* Mg in place of one Ti atom 4.5 Å below the Si-terminated C49-TiSi2(021) surface, axes a < c < b: rev-vdW-DF2 (remark: the real surface would probably be partly covered by its own adatoms) height of Mg above the clean surface's top atoms -4.42 Å, displacement of Mg from the lattice site 0.09 Å, distance from Mg to the nearest Si 2.61 Å, Bader charge of Mg 1.55 e, largest displacement of a host atom 0.14 Å
* Mg substituting for one Ni atom in the outermost layer of the ferromagnetic Ni(111) surface: rev-vdW-DF2 height of Mg above the clean surface's top atoms 0.65 Å, displacement of Mg from the lattice site 0.65 Å, distance from Mg to the nearest Ni 2.59 Å, Bader charge of Mg 1.40 e, change in the slab's magnetic moment -1.6 μB, largest displacement of a host atom 0.04 Å
* ZrSi2(021) slab with one Mg atom substituted at the Zr site 4.3 Å below its Si-terminated surface, axes c < a < b: rev-vdW-DF2 height of Mg above the clean surface's top atoms -4.31 Å, displacement of Mg from the lattice site 0.06 Å, distance from Mg to the nearest Si 2.72 Å, Bader charge of Mg 1.56 e, largest displacement of a host atom 0.03 Å